First-principles data

* cubic diamond (C), substitutional Li atom (Li<sub>C</sub>), charge q = -1, electron spin 1, symmetry ≈ Cs: DD-PBE0 on HSE06 geometries summed spin population Σρ(C) 1.81 electrons, summed spin population Σρ(Li) 0.19 electrons
* 3C-SiC, Pt-on-Si substitution (Pt<sub>Si</sub>), 3C structure, spin-1 center with net charge 0 and roughly Cs symmetry: DD-PBE0 on HSE06 geometries (remark: the ground state is unsure) summed spin population Σρ(C) 1.08 electrons, summed spin population Σρ(Pt) 0.56 electrons, summed spin population Σρ(Si) 0.35 electrons